Simulation summary

Calculations on an O atom (bonded to 1 In, 1 Ga and 1 Zn; 3.92 Å from the defect) at an O vacancy holding one H (charge +1; as H on metal; the missing O was bonded to 2 Ga and 1 Zn; nearest metals Zn at 2.2 Å, Ga at 2.2 Å, Ga at 2.4 Å, Zn at 2.8 Å and Ga at 3.2 Å) in amorphous InGaZnO4 with DFT (r2SCAN) (remark: not checked against measurements; a learned potential made the glass; without the cell's charged background, about 0.2 eV higher per unit of positive charge; with the core hole its sign may differ) yield an initial-state contribution to the O 1s binding energy shift from the average over O atoms in the defect-free film of -0.16 eV and an O 1s BE shift (initial state only, same atom, defective minus pristine) of 0.22 eV.